First-principles data

zinc-blende AlAs by optB88-vdW => formation enthalpy -0.62 eV per atom; vs observed: formation enthalpy = -27.8 kcal/mol (298 K)
TaNb2WC4 (space group Pmm2, No. 25) by DFT-PBEsol => formation enthalpy -0.22 eV per atom
InGa3S4 (space group P3m1) by PET-OMat-S+D3(BJ) (machine-learned potential) => formation enthalpy -0.67 eV per atom
In4TeSe2S (space group P3m1, No. 156) by PBE+D3 => formation enthalpy -0.51 eV per atom
TiNi2Al (space group Fm-3m) by MACE-MPA-0 (machine-learned potential) => formation enthalpy -0.62 eV per atom
W3MoSe6Te2 (space group Pm, No. 6) by SevenNet-l3i5+D3(BJ) (machine-learned potential) => formation enthalpy -0.48 eV per atom
KLiBi2O6 (space group R32, No. 155) by SevenNet-l3i5 (machine-learned potential) => formation enthalpy -1.08 eV per atom
Al4SeS3 (space group P3m1) by r2SCAN+D3(BJ) (remark: doubtful: it includes the strain energy of another functional's geometry) => formation enthalpy -0.99 eV per atom
Mn2AlSn2 (space group Cmce) by DFT-PBE => formation enthalpy -0.04 eV per atom
GaInAl2N4 (space group P2/m, No. 10) by PET-OMAD-S (machine-learned potential) => formation enthalpy -0.59 eV per atom
TlCuSnN2 (space group P-4m2, No. 115) by DFT-PBEsol => formation enthalpy 0.63 eV per atom
GeSi2C3 (space group P3m1, No. 156) by DFT (LDA) (remark: doubtful: it includes the strain energy of another functional's geometry) => formation enthalpy 0.52 eV per atom
InSb3SeTe5 (space group Cm) by PET-OMAD-S (machine-learned potential) (remark: doubtful: it includes the strain energy of another functional's geometry) => formation enthalpy -0.12 eV per atom
BaCaZr2O6 (space group I-42m, No. 121) by WC (remark: doubtful: it includes the strain energy of another functional's geometry) => formation enthalpy -3.35 eV per atom
SiC (space group P3m1, No. 156) by DFT-PBEsol (remark: doubtful: it includes the strain energy of another functional's geometry) => formation enthalpy 0.27 eV per atom; vs observed: SiC (phase not stated): formation enthalpy = -65.3 kJ/mol, or -0.338 eV/atom (298 K)
ZrTiNiSi3 (space group Amm2, No. 38) by DFT-PBE (remark: doubtful: it includes the strain energy of another functional's geometry) => formation enthalpy -0.52 eV per atom
ZrSi2N4 (space group Cc, No. 9) by PET-OMAD-S (machine-learned potential) => formation enthalpy -1.24 eV per atom
EuCo8P5 (space group Pmmn) by PBE+U => formation enthalpy -0.68 eV per atom
RuCo3Si8 (space group C2/m, No. 12) by rSCAN (remark: doubtful: it includes the strain energy of another functional's geometry) => formation enthalpy -0.35 eV per atom
Al3PAs2 (space group Imm2) by DFT-PBEsol (remark: doubtful: it includes the strain energy of another functional's geometry) => formation enthalpy -0.48 eV per atom
WNbS2Se2 (space group P-6m2, No. 187) by MACE-MPA-0 (machine-learned potential) (remark: doubtful: it includes the strain energy of another functional's geometry) => formation enthalpy -0.76 eV per atom
NbMo3Se8 (space group Pm) by PET-OMat-S (machine-learned potential) (remark: doubtful: it includes the strain energy of another functional's geometry) => formation enthalpy -0.57 eV per atom
Li8IrO6 (space group P63cm, No. 185) by DFT-PBE => formation enthalpy -1.58 eV per atom
FeMn2 (space group P-3m1, No. 164) by PET-OMat-S (machine-learned potential) => formation enthalpy 0.03 eV per atom
Sc2CoFeO6 (space group R3, No. 146) by RPBE (remark: doubtful: it includes the strain energy of another functional's geometry) => formation enthalpy -2.15 eV per atom
Ti3TaSi4 (space group Pmmm, No. 47) by r2SCAN+rVV10 => formation enthalpy -0.47 eV per atom
PbAl2ZrO6 (space group Imm2, No. 44) by LAK (remark: doubtful: it includes the strain energy of another functional's geometry) => formation enthalpy -2.88 eV per atom
Cu8S5Se3 (space group P3m1, No. 156) by PET-OMat-S (machine-learned potential) => formation enthalpy -0.16 eV per atom
GaAl2Sb3 (space group Cc) by DFT-PBE (remark: doubtful: it includes the strain energy of another functional's geometry) => formation enthalpy -0.17 eV per atom
MoSeTe (space group R3m, No. 160) by rev-vdW-DF2 => formation enthalpy -0.38 eV per atom
CdSiSbCl (space group P3m1, No. 156) by PET-OMAD-S (machine-learned potential) (remark: doubtful: it includes the strain energy of another functional's geometry) => formation enthalpy 0.03 eV per atom
Sn2CGe (space group Cm, No. 8) by DFT-r2SCAN => formation enthalpy 0.62 eV per atom